r2SCAN on HSE06 geometries gives the Y$_{La}$–V$_{O}$ center in hexagonal lanthanum sesquioxide [P$\bar{3}$m1, No. 164] (charge +1, spin 1/2, on the O site with 6 La at a mean 2.73 Å, about Cs symmetry, nucleus: La with 7 O at 2.35 to 2.75 Å, 3.82 Å from the atom with the most spin) (remark: the isotropic part lacks core polarization) an isotropic HFCC for lanthanum-139 of 10.9 MHz and an anisotropic ¹³⁹La hyperfine coupling constant b (A∥ = a + 2b) of 0.17 MHz.